Task: estimate the PET-OMat-S (machine-learned potential) result for GeNi3Zr8 in P422.
Answer: wavenumber of the lowest-lying optical phonon at the Brillouin zone centre (negative if imaginary) 85.10 cm⁻¹

Task: estimate the Tersoff (force field) result for Ge3Si2 in R-3m ((0001) in-plane biaxial strain of +3%).
Answer: wavenumber of the lowest-lying optical phonon at the Brillouin zone centre (negative if imaginary) 65.66 cm⁻¹